Crystal & Symmetry & Case & Functional & ⁶⁹Ga quadrupole coupling constant [MHz] & Spin density integrated over the atom's Voronoi cell [electrons] \\
\hline
wurtzite gallium nitride & P63mc, no. 186 & germanium dopant on a gallium site next to a lithium dopant on a gallium site, charge 0, spin 1/2, about Cs symmetry, nucleus: Ga with 4 N at 1.94 to 1.96 Å, 4.36 Å from the atom with the most spin, mean of 2 alike & DD-PBE0 on HSE06 geometries & 2.90 & 0.001 \\